Formula; Case; Theory; Remark; Surface energy [J/m²]
pyrite PdN₂(001) surface; 4.8 Å thick film; mBEEF; doubtful: it includes the strain energy of another functional's geometry; -0.70